formula  symmetry  system  method  D(E) averaged from about 0.2 eV below to about 0.2 eV above E_F [states/eV per atom]
AgCu₂Al  Pmmn, no. 59  (100) face, slab thickness = 12.9 Å  r2SCAN+SOC  0.368
TiIr2Ga  I4/mmm  (100) surface, 6.1 Å film  PBEsol  0.910